Computed values

Formula, Symmetry, Method, Result
Fe2P-type Pt₂Ge, -, r²SCAN, mass density 16.55 g/cm3; energy relative to competing phases 69 meV/atom; cohesion energy 5.44 eV/atom; N(EF) 0.19 per eV per atom
tetragonal DyNi₄As₂, No. 136, r²SCAN, mass density 9.40 g/cm3; energy relative to competing phases 5 meV/atom; N(EF) 0.72 per eV per atom